Computed values

When the band of the rock of CH3 bonded to N (mixed with the antisymmetric deformation of CH3 bonded to N; the highest in wavenumber of 3 such; 3 modes per cell) at the reacting site after the step La-O-H* + Hf(NMe2)4 → La-O-Hf(NMe2)3* + HNMe2 (earlier: LaCp3 binds at O-H and loses Cp as CpH, then H2O replaces the grafted group's Cp with OH, releasing CpH (twice)) on OH-terminated α-cristobalite SiO₂(101) with 4.9 single Si-OH groups per nm² (1.6 nm² per periodic cell) is calculated with DFT (PBEsol) (remark: such values missed their lab check in r2SCAN+rVV10; another conformer than in r2SCAN+rVV10; other bonds also changed, which the equation doesn't show; the product may have lower forms), the harmonic wavenumber (intensity-weighted mean) is 1227 cm-1.